Simulation summary

Within transition-state theory on r²SCAN+rVV10 (no better than guessing on published processes), the initial uptake of MoO2Cl2 after the inhibitor bis(dimethylamino)dimethylsilane (100 Pa; a full layer wherever it stays) on bare Mo(110) versus AlN(0001), with NH2 on three in four of the top Al atoms and NH3 on the rest (precursor at 10 Pa) (remark: this method missed its lab check on sticking probabilities; first steps on ideal surfaces, not a film's selectivity; the limits are for a further step that takes 1 s or no time; this approach missed its lab check on selectivity; uptake on AlN is rough; uptake on Mo(110) is rough) is found to have a lower limit of log10 of the uptake rate on Mo(110) over that on AlN (250 °C) of 2.1, a lower limit of log10 of the uptake rate on Mo(110) over that on AlN (400 °C) of 2.9, a lower limit of log10 of the uptake rate on Mo(110) over that on AlN (550 °C) of 3.4, a upper limit of log10 of the uptake rate on Mo(110) over that on AlN (250 °C) of 5.4, a upper limit of log10 of the uptake rate on Mo(110) over that on AlN (400 °C) of 5.5 and a upper limit of log10 of the uptake rate on Mo(110) over that on AlN (550 °C) of 5.5.